(118) SnZn₃Ge₂Sb₂Te₂ surface (I-4m2) by r2SCAN+rVV10 => surface energy σ 0.65 J/m²
mercury zinc indium selenide HgZn₂In₄Se₉ (C2), (20-1) surface plane by r2SCAN+rVV10 (remark: may be polar) => surface energy σ 0.59 J/m²
(210) cubic boron monoarsenide surface (F-43m) by r2SCAN+rVV10 (remark: may be polar) => surface energy σ 2.05 J/m²
strontium iron phosphide SrFe₅P₃ (Cmcm), (021) surface plane by DFT-r2SCAN => surface energy σ 1.44 J/m²
gallium(III) fluoride (GaF₃) (R-3c), (11-26) surface plane by DFT-r2SCAN => surface energy σ 0.89 J/m²
Sc4O5 (I4/m), (130) surface by DFT-r2SCAN => surface energy σ 1.12 J/m²
indium tin telluride In₂SnTe (I-42d), (110) surface plane by r2SCAN+rVV10 => surface energy σ 0.48 J/m²
(110) intermetallic Mn₄Rh₃Pt surface (I4/mmm) by DFT-r2SCAN => surface energy σ 2.14 J/m²
(01-11) intermetallic FeRuIr surface (P3m1) by DFT-r2SCAN => surface energy σ 2.39 J/m²
(101) Tc₂OBr₂Cl₄ surface (C2/m) by r2SCAN+rVV10 => surface energy σ 0.18 J/m²
(101) NiMnTiHfSi₂ surface (P2₁/m) by r2SCAN+rVV10 => surface energy σ 2.65 J/m²
mercury cobalt fluoride HgCoF₆ (Fm-3m), (100) surface plane by DFT-r2SCAN => surface energy σ 0.25 J/m²